DFT results

Calculations on Bi1 K2 La1 O4 (space group P2/m) with r2SCAN yield a mean Bader charge (K) of 0.81 e, a mean Bader charge (La) of 2.05 e, a mean Bader charge (Bi) of 1.77 e and a mean Bader charge (O) of -1.36 e.

Calculations on Al4 Au8 La1 (space group I4/mmm) with r2SCAN yield a mean Bader charge (La) of 1.70 e, a mean Bader charge (Au) of -1.06 e and a mean Bader charge (Al) of 1.70 e.